the V3Pt/GaAs(001) metal-semiconductor junction was studied in r2SCAN with HSE06 band edges (remark: this method failed its lab check), where its Schottky barrier Φn equals 0.65 eV and its Schottky barrier Φp equals 0.57 eV.
Within r2SCAN+rVV10, Cr(110) on Sr-ended SrZrO3(010) (orthorhombic perovskite structure) (remark: this method failed a lab check: a work of adhesion's change between two substrates) is found to have a work of separation W_sep of 1.13 J m⁻², an adhesion energy Wad (capped at twice the metal's surface energy) of 1.13 J m⁻² and an equilibrium contact angle of 130 degrees.
R3m InSe(0001) on I4/mmm Ba2ZnN2(101) was studied in r2SCAN+rVV10 with HSE06 band edges, where its valence band offset (InSe relative to Ba2ZnN2) equals -1.00 eV and its conduction band offset (InSe relative to Ba2ZnN2) equals -1.06 eV.
TaB2 on Si(001) was studied in r2SCAN with HSE06 band edges (remark: this method failed its lab check), where its Schottky barrier Φn equals 0.44 eV and its Schottky barrier Φp equals 0.67 eV.
monolayer WSi2N4 on Ir(110) was studied in r2SCAN+rVV10 with HSE06 band edges (remark: this method failed a lab check: a barrier's change between two contacts, against spectra), where its Schottky barrier Φn equals 0.958 eV and its Schottky barrier Φp equals 1.736 eV.
the β-(Al0.125Ga0.875)2O3/β-Al1.25In0.25Ga0.5O3 heterojunction (substrate: β-(Al0.125Ga0.875)2O3(010)) was studied in a dielectric-dependent hybrid+SOC (remark: this method failed a lab check: barrier for holes), where its valence band offset (β-(Al0.125Ga0.875)2O3 relative to β-Al1.25In0.25Ga0.5O3) equals 0.161 eV.
a film of orthorhombic AlInN2(100) [wurtzite (11-20)] on tetragonal AlInP2(112) [zincblende (110)] was studied in r2SCAN+rVV10 with HSE06 band edges, where its valence band offset (AlInN2 relative to AlInP2) equals -0.59 eV and its conduction band offset (AlInN2 relative to AlInP2) equals -0.26 eV.
the BaO-terminated cubic perovskite-structured BaSnO3(001)–Ag(111) interface was studied in r2SCAN+rVV10 with HSE06 band edges, where its Schottky barrier Φn equals 0.56 eV.
the Mg-terminated cubic perovskite-structured KMgF3(001)–Mg(0001) interface was studied in r2SCAN+rVV10 (remark: this method failed a lab check: a work of adhesion's change between two substrates), where its work of separation W_sep equals 0.36 J m⁻², its adhesion energy Wad (capped at twice the metal's surface energy) equals 0.36 J m⁻² and its equilibrium contact angle equals 117 degrees.
Within r2SCAN+rVV10 with HSE06 band edges, tetragonal TiGa3(112) on orthorhombic perovskite NaMgF3(010) (remark: this method failed a lab check: a barrier's change between two metals on one substrate) is found to have a Schottky barrier Φn of 3.06 eV and a Schottky barrier Φp of 6.55 eV.
Within r2SCAN+rVV10 with HSE06 band edges, the Ti-terminated tetragonal perovskite-structured PbTiO3(100)–CuPd(110) interface is found to have a Schottky barrier Φn of 1.19 eV.
Within r2SCAN+rVV10 with HSE06 band edges, a film of cubic BN(110) on hexagonal InN(10-10) is found to have a valence band offset (BN relative to InN) of -0.73 eV and a conduction band offset (BN relative to InN) of 4.37 eV.
Within r2SCAN+rVV10, a film of tetragonal ZrAl3(001) on cubic CaSe(100) (remark: this method failed a lab check: work of separation) is found to have a work of separation W_sep of 1.37 J m⁻².
Within DFT (r2SCAN), the Ti2N/Ge(001) metal-semiconductor junction is found to have an interface energy E_int of 0.96 J m⁻².
In0.875Ga0.125As/AlSb on InAs(001) was studied in HSE06+SOC, where its conduction band offset (AlSb relative to In0.875Ga0.125As) equals 1.353 eV, its valence band offset (In0.875Ga0.125As relative to AlSb) equals -0.190 eV, its calculated band gap of In0.875Ga0.125As equals 0.256 eV and its calculated band gap of AlSb equals 1.419 eV.
Within r2SCAN+rVV10, a film of trigonal MgI2(0001) on zircon-type YVO4(100) is found to have a work of separation W_sep of 0.24 J m⁻², a minimum interfacial distance of 3.28 Å and a potential step due to the interface dipole of -0.06 eV.
Within r2SCAN+rVV10, a film of monoclinic HfSe3(001) on cubic LaAlO3(110) is found to have a work of separation W_sep of 0.45 J m⁻², a minimum interfacial distance of 3.32 Å and a potential step due to the interface dipole of -0.37 eV.
Within DFT (r2SCAN), the CaGe2/ZnO(0001) metal-semiconductor junction is found to have an interface energy E_int of -2.42 J m⁻².
the Nb5Si3/Si(111) metal-semiconductor junction, with interfacial Mg was studied in r2SCAN with HSE06 band edges (remark: this method failed its lab check), where its Schottky barrier Φn equals 0.31 eV and its Schottky barrier Φp equals 0.81 eV.
Within r2SCAN+rVV10 with HSE06 band edges, a film of orthorhombic AlGaN2(100) [wurtzite (11-20)] on cubic Si(110) is found to have a valence band offset (AlGaN2 relative to Si) of -2.11 eV and a conduction band offset (AlGaN2 relative to Si) of 1.16 eV.
Within r2SCAN+rVV10, Pm-3m HfIr3(110) on Fm-3m CdO(100) is found to have a minimum interfacial distance of 2.04 Å and a potential step due to the interface dipole of 0.43 eV.
Within DFT (r2SCAN), Hf2Ga3 on 6H-SiC(0001) is found to have an interface energy E_int of 1.59 J m⁻².
a film of B3 BeTe(110) on cubic GaAs(110) was studied in hybrid DFT (HSE06), where its valence band offset (BeTe relative to GaAs) equals -0.20 eV.
the AlGaP (Al content 81.25%)/ZnMgS (Zn content 75%) heterojunction (substrate: In0.0625Ga0.9375P(110)) was studied in HSE06+SOC, where its valence band offset (Al0.8125Ga0.1875P relative to Zn0.75Mg0.25S) equals 1.003 eV, its calculated band gap of Al0.8125Ga0.1875P equals 2.245 eV and its calculated band gap of Zn0.75Mg0.25S equals 3.534 eV.